niobium atom replacing rhodium at the Σ3 [1-10](112) symmetric tilt grain boundary in RhAl of CsCl type, Rh substitutional site, 1.4 Å off the boundary plane, 1 solute/0.87 nm²
functional: DFT (r2SCAN)
remark: not checked against measurements
solute binding energy relative to a substitutional site in bulk RhAl, negative if bound: -0.51 eV

Ti replacing Al at the coincidence interface of RhAl(110) with O-terminated α-quartz SiO2(0001), one impurity atom per 1.25 nm², near-coincidence match of 10:6 surface cells, in-plane rotation 0°, misfit accommodated by straining SiO2 0.9% and -1.1%
functional: RPBE
remark: not checked against measurements; an idealized interface, with no sites tried inside the SiO2; the partner has distorted
solute segregation energy to the energetically preferred site from a substitutional site in bulk RhAl (negative if bound): -0.78 eV